DFT results

H atom adsorbed on Ru(0001) at a H precoverage of 13.8 nm⁻², 1.02 nm² cell | rev-vdW-DF2 | nearest surface Ru distance from adsorbate H: 1.88 Å
C2H6 adsorbed on bare RuAl(110), coverage 1.00 per nm², intact | r²SCAN+rVV10 | minimum H-Ru distance between adsorbate H and surface Ru: 2.17 Å | largest change in C-H bond length on adsorption: 0.024 Å | largest Δr(C–C) upon adsorption: -0.007 Å